- SiH3(NMe2) adsorbed on AlN(10-10), with one NH2 on each top Al and one H on each top N, coverage 1.08 per nm², intact: r²SCAN+rVV10 smallest H-acceptor separation among surface-donated N-H···N hydrogen bonds 2.32 Å, maximum adsorption-induced Si–H bond length change -0.014 Å, maximum adsorption-induced Si–N bond length change 0.010 Å